crystal	symmetry	case	functional	remark	static dielectric constant
LiAgCrO4	No. 82	-	DFT-PBEsol	-	7
ordered MgSnP1.5As0.5	No. 5	-	DFT-PBEsol	doubtful	13
Na2CrO4	No. 148	-0.5% isotropic strain within the (0001) plane	DFT-PBEsol	-	6
SrAgTeBr	No. 129	-	DFT-PBEsol	doubtful	17